DFT results

r²SCAN run on PmAg4Zn2 (No. 139) finished: atomic volume = 18.5 Å3/atom